First-principles data

compound	symmetry	case	theory	net spin on all the C atoms [electrons]	net spin on all the F atoms [electrons]	net spin on all the N atoms [electrons]	net spin on all the Si atoms [electrons]
4H-SiC	P63mc	F on C's site next to N on C's site, 4H polytype, charge -1, spin 1/2, on the hexagonal site of C and the quasi-cubic site of C, about C1 symmetry	PBEsol on HSE06 geometries	0.29	0.03	0.00	0.68